First-principles data

compound; symmetry; system; method; result
Si12BC11; P3m1; spin-orbit: if heavy; r²SCAN; "phonon-limited resistivity at 300 K along the most conductive direction (r2SCAN, with any spin-orbit correction) 73.84 μΩ·cm; maximum-to-minimum directional resistivity ratio from r2SCAN with any spin-orbit coupling correction 12.83; electrical resistivity due to phonon scattering at 77 K in the Ziman approximation, using r2SCAN with any correction for spin-orbit interaction 6.39 μΩ·cm; temperature coefficient of the phonon-limited resistivity at 300 K 0.510 % per K; r2SCAN Drude scattering time τ of electrons at 300 K, including any SOC correction 9.9 fs; r²SCAN intraband plasma frequency with spin-orbit coupling correction, if any 2.15 eV"
Pb3BiAuS5; R3m; -; HSE06 with spin-orbit coupling; "linear spin-splitting coefficient at the conduction band minimum (HSE06) 0.23 eV Å; overall proportion of CBM spin polarization along one axis from HSE06 50 %; HSE06+SOC band gap indirectness (E_dir − Eg) 0.20 eV; overall proportion of VBM spin polarization along one axis from HSE06 43 %; HSE06 VBM valley splitting 0.000 meV; Rashba character of the spin texture around the conduction band minimum in HSE06 100 %"